DFT results

According to RPBE + transition-state theory with a kT/h prefactor, a (Si2Ga)≡N• dangling bond near the Si<sub>3</sub>N<sub>4</sub>/polar Al<sub>0.25</sub>Ga<sub>0.75</sub>N interfaces (1.5 Å into the amorphous Si3N4 from interface 1, the metal face, (0001), of Al0.25Ga0.75N against Si3N4, total charge 0, reaction: N-H + H′2 → N-H′ + HH′) (remark: one path at one site in one model; not checked against measurements) has a log10 of the ZPE-corrected forward rate constant in s⁻¹ at 125 °C of -4.1, a log10 of the ZPE-corrected forward rate constant in s⁻¹ at 400 °C of 3.1, a log10 of the backward rate constant in s⁻¹, including ZPE correction, at 125 °C of -4.1 and a log10 of the backward rate constant in s⁻¹, including ZPE correction, at 400 °C of 3.1.
At the r2SCAN on r2SCAN+rVV10 geometries level, an O atom (in C4H10AlO; bonded to C and Al, and to Ga of the surface) of reacted AlMe2(OiPr) (split into C4H10AlO (on Ga and O) and CH3 (on Ga)) on bare (010) face of beta-Ga<sub>2</sub>O<sub>3</sub> (coverage = 0.73/nm2) (remark: the surface is metastable, as it has a lower form; other products may be lower) shows a ground-state QTAIM charge of O of -1.30 e, a Bader charge on O in the core-hole state, including the charge of the hole of -0.77 e and a core-hole-induced increase in the adsorbate's Bader electron count (overestimates CT) of 0.24.
At the HSE06 on r2SCAN geometries level, an H atom (neighbours Ga at 1.67 Å (which has 4 O), Zn at 1.75 Å (3 O); nearest O at 2.75 and 2.92 Å) at an O vacancy holding one H (charge 0; as H on metal; the missing O was bonded to 2 Ga and 1 Zn; nearest metals Zn at 1.7 Å, Ga at 2.1 Å, Ga at 2.1 Å, Ga at 3.4 Å and Zn at 3.4 Å) in amorphous GaZnO_x (Ga/Zn = 1/2) (remark: a learned potential made the glass; it may ionize in a larger cell; this form is never the stable one in HSE06) shows an atomic s spin population ρ<sub>s</sub> in the PAW sphere of 0.012 electrons.
According to GGA-PBEsol, Ar<sub>i</sub> in zincblende gallium phosphide (lowest-energy structure on the migration pathway) (remark: not checked against measurements) has a principal value of the isotropic elastic dipole tensor, P, for q = 0 (positive = expansive) of 14.1 eV.
At the RPBE on r2SCAN+rVV10 geometries level, a polar Pca2_1 Hf<sub>0.5</sub>Zr<sub>0.5</sub>O<sub>2</sub>(001) slab between the (110) faces of two tungsten electrodes shorted together (8 cation planes thick, ordered alloy, bcc W strained to fit the film, abrupt single-domain model, polarization counted from cubic fluorite, with 1 O added for each outermost cation at its top interface, polarized toward the top interface) (remark: not checked against measurements) shows a top-interface n-type SBH change from its stoichiometric value of -0.56 eV.
According to r²SCAN, an O atom (bonded to 1 In and 3 Zn; 3.08 Å from the defect) at interstitial H (charge -1; as a hydroxyl; nearest metals Zn at 2.3 Å, Zn at 2.3 Å, Zn at 2.5 Å, Zn at 2.6 Å and Zn at 2.8 Å) in amorphous mixed oxide of indium, gallium and zinc in the atomic proportions 2:1:3 (remark: such values missed their lab check; a learned potential made the glass; metals trap two of the electrons, and in HSE06 such forms are almost never as stable as charge +1; includes a lasting rearrangement of the glass) has a ¹⁷O quadrupole coupling constant (C_Q) of 1.29 MHz and an EFG tensor asymmetry of 0.50.
At the r2SCAN+rVV10 level, isolated Ca atom on free-standing monolayer 1H-MoS<sub>2</sub> with one Re-for-Mo substitution (remark: this method missed its lab check) shows a binding energy at the most stable site, relative to the free atom (positive = bound) of 2.09 eV, a penetration transition-state energy vs. free atom of 3.68 eV, an energy change on moving one Ca atom from the bulk to its most stable site of 0.15 eV, an energy change on moving one Ca atom from the bulk to the transition state for crossing the sheet of 5.91 eV, an energy change from an adatom on the pristine sheet to the most stable site of -0.33 eV and an E<sub>TS</sub> for penetration vs. adatom on the pristine sheet of 5.44 eV.
At the HSE06 level, interstitial O near the interface of Hf0.5Zr0.5O2/SiO2 on Si(001) (1.5 Å into the amorphous SiO2 from interface 2, the first interface of SiO2 with Hf0.5Zr0.5O2, bonded to 1 O + 1 Si at charge 0, bonded to 2 Si at charge -2) (remark: one site in one model; one charge is only metastable; not converged with the cell's size; this method missed its lab check) shows a (0/-2) charge transition level above the Si VBM of -0.65 eV, a (0/-2) charge transition level below the CBM of Si of 1.77 eV, a (0/-2) charge transition level above the VBM of amorphous SiO<sub>2</sub> of 2.95 eV, an E<sub>c</sub> − E(0/-2), amorphous SiO<sub>2</sub> of 4.53 eV, a (0/-2) charge transition level above the VBM of amorphous Hf<sub>0.5</sub>Zr<sub>0.5</sub>O<sub>2</sub> of 2.46 eV and an E<sub>c</sub> − E(0/-2), amorphous Hf<sub>0.5</sub>Zr<sub>0.5</sub>O<sub>2</sub> of 2.85 eV.
According to ωB97M-V with measured sublimation enthalpies and rev-vdW-DF2's formation energy of the solid, the reaction 1/2 [RuF5]2(g) + 7/4 Si2H6(g) → RuSi(s) + 5/2 SiH2F2(g) + 11/4 H2(g) (remark: this method missed its lab check) has a ΔH_298K for the reaction of -12.89 eV.
According to r2SCAN+rVV10, Sr adatom on free-standing 1H-WS<sub>2</sub> monolayer with a WS_3 vacancy cut from the upper face, one W removed with three of its S neighbours (adsorption geometry, approach from the underside) has a Bader effective charge of Sr, positive for electron loss of 1.56 e, a μ_Sr (Hirshfeld) of 0.00 μ_B, a total spin moment of the cell of 0.0 μ_B, a shortest Sr–S interatomic distance of 2.89 angstrom and a shortest Sr–W interatomic distance of 3.35 angstrom.
According to GGA-PBEsol, the band of the antisymmetric N-H stretch of hydrogen-bonded NH2 bonded to Si (one mode per cell) at the reacting site after the step Ru(chd)(CO)3 → Ru(chd)(CO)2* + CO (chd = 1,3-cyclohexadiene) on (0001)-oriented β-Si<sub>3</sub>N<sub>4</sub> with 6.0 NH<sub>2</sub> and 6.0 NH surface species per nm² (1.5 nm² supercell) (remark: not checked against measurements; the product may have lower forms) has an absolute IR intensity A per cell (E-field perpendicular to the surface) of 64 km/mol.
At the RPBE//rev-vdW-DF2 level, the reaction Ti(N(CH3)2)2Cl2* → Ti(CH3NCH2)(N(CH3)2)Cl2* + H* on Si-terminated C54-TiSi2(111) precovered with 8.8 Cl per nm² (1.36 nm² surface supercell) (remark: the barrier may be too high, as the path starts above the reactants' lowest state; the surface itself rearranges; counts from the reactant's rearranged layer; the top may be too high, as its layer is in a higher form than the reactant's; the search may have missed a lower arrangement of the layer; may include a further rebuilding of the surface; it binds differently on the clean surface) shows a coverage-induced shift of the transition-state energy from its clean-surface value, both relative to the gas phase of 1.14 eV.